When ordered Hf0.5Ti0.5VGe (Cmcm) is calculated with PET-OMAD-S (machine-learned potential), the average volume per atom is 15 A^3/atom.
When ordered PbZnS1.5Te0.5 (Amm2) is calculated with SCAN0, the theoretical Eg (direct) is 2.590 eV.
We ran DD-RSH-CAM on Rb2AgBr7 (I4/mmm) and found that its theoretical Eg (direct) is 1.462 eV.
We ran MACE-MPA-0 (machine-learned potential) on PbVO3 (P2_1/m) (remark: doubtful: it relaxed to a cell whose proportions differ from the given one's by over 8%) and found that its Hill shear modulus is 25.48 GPa, its E_VRH is 62.23 GPa, its Poisson's ratio νH in the Hill approximation is 0.221, its longitudinal wave speed cL in a polycrystal is 3.408 km s⁻¹, its S-wave velocity of the polycrystalline material is 2.039 km s⁻¹ and its Debye temperature from elastic wave velocities is 263.4 K.